Computed values

1. CuPt$_{3}$Y$_{4}$ (#25): r2SCAN single-crystal elastic constant C44 43.3 GPa, single-crystal elastic constant C55 26.7 GPa, single-crystal elastic constant C66 38.1 GPa
2. GdHOSe (#11): r2SCAN single-crystal elastic constant C46 12.3 GPa